Simulation summary

monoclinic AlVO3 (No. 11)
functional: PBEsol
remark: not the ground state
magnetic moment per atom: 0.40 Bohr magnetons per atom

tetragonal RuRb2Cl4Br2 (No. 139)
functional: r²SCAN
magnetic moment per atom: 0.22 Bohr magnetons per atom

hexagonal Ni5Pd(10-10) slab (No. 189), 15.1 Å film
functional: LDA
magnetic moment per atom: 0.61 Bohr magnetons per atom

VAu3 (P63/mmc), (0001) surface, 9.2 Å film
functional: MS-PBEl
remark: not the ground state
magnetic moment per atom: 0.77 Bohr magnetons per atom